Formula  Space group  System  Functional  Remark  Result
C6H12N3OP  R3m  at 2 GPa  HSE06+D3  -  me* 0.94 m0
Nb4Ru4CN3  P-1  -  PBEsol  -  density of states within about 0.4 eV of the Fermi energy 0.653 states/eV per atom; energy per atom referenced to the I4mm atomic arrangement -4.700 meV/atom
SnCr2Nb6  Imm2  -  rMS-RPBEl  -  optical reflectance for 589 nm light 60.83 %; refractive index at a wavelength of 589 nm 3.614; 589 nm extinction coefficient 3.952; refractive index at a wavelength of 193 nm 1.078; 193 nm extinction coefficient 2.818
Si4CSn3  R3m  at 2 GPa  LDA  -  density of states within about 0.2 eV of the Fermi energy 0.173 states/eV per atom
Co2Al2Si  P-3m1  -  LDA  doubtful: it includes the strain energy of another functional's geometry  formation enthalpy -0.63 eV atom⁻¹
PdNiHf8  P4/mmm  uniaxial strain ∥ [110]: +1%  MACE-MPA-0 (machine-learned potential)  -  E_strained − E_unstrained 0.512 meV/atom; σ (uniaxial, tension positive) 0.825 GPa
C10H6Se2  P-1  -  r2SCAN+D3(BJ)  -  computed band gap 2.35 eV
Pd7Al3  C2/m  -  r2SCAN+SOC  -  computed band gap 0.00 eV
Fe6Ta7  R-3m  -  r2SCAN  -  density 13.78 g/cm^3; nearest-neighbor distance averaged over all atoms 2.586 angstrom; unit-cell parameter a 4.938 angstrom; cell length c 27.41 angstrom; ⟨d⟩ from the Fe site to its 12 NNs 2.704 angstrom
Ni12Rh3Ir  Imm2  -  r2SCAN  -  magnetic moment per atom 0.87 μB/atom
Y2ScAlO6  R-3  -0.8% uniaxial strain along [0001]  PBEsol  -  E_strained − E_unstrained 0.608 meV/atom; σ (uniaxial, tension positive) -1.872 GPa
NiAgAu2In2  P3m1  -  PBEsol  -  minimum optical phonon frequency ω_min at the Γ point (imaginary modes negative) 36.56 1/cm
Bi2FeY6  P-62m  -  r2SCAN  -  magnetic moment per atom 0.04 μB/atom
Pt3VSe6Te2  P3m1  +2% axial strain along [11-20] at fixed cross-section  r2SCAN+D3(BJ)  -  magnetic moment per atom 0.13 μB/atom
Bi2Ag2NaRb3  Pm  -  PBEsol  -  directionally averaged hole effective mass (harmonic mean) 1.455 m0; GH 6.62 GPa; E_Hill 17.49 GPa; polycrystalline Poisson's ratio ν (Hill average) 0.322; longitudinal wave velocity of the polycrystalline aggregate 2.176 km/s
PrKS2  R-3m  -  MACE-MPA-0 (machine-learned potential)  -  formation enthalpy -1.85 eV atom⁻¹
Zn4RbP3  R-3m  -  HSE06  -  computed band gap 1.06 eV
Au2TiF6  P-31m  -  LDA  -  me* 0.77 m0
Sn3MgPbSe2Te3  Amm2  +1% (001) biaxial strain, out-of-plane dimension fixed  r2SCAN  -  nearest-neighbor distance averaged over all atoms 2.932 angstrom; d_min(Sn–first shell) 2.802 angstrom; maximum first-shell bond length around tin 3.571 angstrom
InRu4Nb3  R-3m  -  HSE03  -  density of states within about 0.2 eV of the Fermi energy 0.803 states/eV per atom; GH 58.40 GPa; E_Hill 162.0 GPa; single-crystal elastic constant C11 358.6 GPa; single-crystal elastic constant C12 193.9 GPa; single-crystal elastic constant C13 169.0 GPa
Bi2Na  Fd-3m  -  PBEsol  -  computed band gap 0.00 eV
Co2Mg2Si3  C2/m  -  PET-OMat-S (machine-learned potential)  -  minimum optical phonon frequency ω_min at the Γ point (imaginary modes negative) 162.2 1/cm
C4H12Br4FeP  F-43m  at 0.5 GPa  r2SCAN+D3(BJ)  -  V/N 14.4 Å³/atom
Ni2PdPtMn4  Cmmm  at 10 GPa  PET-OMat-S (machine-learned potential)  -  V/N 11.6 Å³/atom